| Formula | Symmetry | Case | Functional | Remark | Result |
|---|---|---|---|---|---|
| an SnS-type monolayer of GeS | - | at +4% strain along the zigzag axis with the other axis held, relaxed from a polar start | r2SCAN+rVV10 | not checked against measurements | in-plane 2D stress along armchair (negative if compressive) 0.69 N/m; zigzag component of the 2D stress (tension taken as positive) 1.82 N/m |
| β-Si3N4(0001) surface with OH and NH densities of 6.0 and 6.0 nm⁻², respectively | - | reaction O-H* + Ru(EtCp)(NC4H4) → O-Ru(EtCp)* + pyrrole (Ru(EtCp)(NC4H4) = (ethylcyclopentadienyl)(pyrrolyl)ruthenium), 1.50 nm² slab cell, gas phase at 10 Pa | transition-state theory on HSE06-D3(BJ)//r2SCAN+rVV10 | r2SCAN+rVV10 missed its lab check on sticking probabilities; the slab has a lower form | base-10 logarithm of the per-site net rate in s⁻¹ at 150 °C, assuming no competing reactions -6.9; base-10 logarithm of the per-site net rate in s⁻¹ at 250 °C, assuming no competing reactions -4.9; base-10 logarithm of the per-site net rate in s⁻¹ at 350 °C, assuming no competing reactions -3.7; base-10 logarithm of the per-site net rate in s⁻¹ at 450 °C, assuming no competing reactions -3.1 |
| β-Ga2O3 | - | Mg_Ga–V_O pair, charge 0, spin 1/2, on the O site with 3 Ga at a mean 1.91 Å and the Ga site with 6 O at a mean 2.00 Å, about C1 symmetry, nucleus: O with 3 Ga at 1.84 to 1.95 Å, 1.84 Å from the atom with the most spin | HSE06 | this charge is never the stable one | p-orbital spin population in the atom's PAW sphere 0.048 electrons |
| pre-reaction complex of the gas-phase ligand exchange SiCl(CH3)3 + AlH3 → SiH(CH3)3 + AlH2Cl | - | calculated as a singlet | PW6B95-D3(BJ)//ωB97X-D3(BJ) | not checked against measurements | 298 K enthalpy referenced to the isolated reactants -49.1 kJ mol⁻¹ |
| reaction AlH(hfac)* → AlH* + hfac* on Al-terminated θ-CuAl2(001) | - | hfac: hexafluoroacetylacetonate | RPBE//rev-vdW-DF2 | the barrier may be too low, as DFT didn't follow the whole path; DFT didn't follow the whole path | E_a from the adsorbed reactant 1.17 eV |
| wurtzite GaN | P63mc | F on N's site next to F on N's site, in its lowest form at each charge | r2SCAN | not checked against measurements | algebraically smallest eigenvalue of P_ij, the elastic dipole tensor, in the +2 charge state with E_F at the valence-band edge (positive if the crystal expands) 6.6 eV; P_2 (principal elastic dipole components ordered P_1 ≤ P_2 ≤ P_3, positive = expansive), q = +2, E_F = E_VBM 12.4 eV; maximum eigenvalue of the elastic dipole tensor P_ij for q = +2 and E_F = E_VBM (positive = expansive) 23.6 eV |
| H-terminated GaN(0001) | - | reaction H* + H* → H2(g) (recombinative desorption) at two neighbouring top atoms (Sc-H and Ga-H), θ_H = 0.75 ML, cell area 1.05 nm² | transition-state theory on rev-vdW-DF2//r2SCAN+rVV10 | r2SCAN+rVV10 missed its lab check on barriers | log10 of the rate constant in s⁻¹ at 700 °C 8.6; log10 of the rate constant in s⁻¹ at 900 °C 9.3; log10 of the rate constant in s⁻¹ at 1100 °C 9.9 |
| oxidative addition PtCl2(CO)(g) + SiH4(g) → PtH(SiH3)Cl2(CO)(g) | - | - | PW6B95-D3(BJ)//ωB97X-D3(BJ) | the same calculation in ωB97M-V missed its lab check on transition metals' reaction enthalpies; a species has a lower, rearranged form; the bond is only partly broken in the product | enthalpy change of the reaction at 298 K -118.5 kJ mol⁻¹ |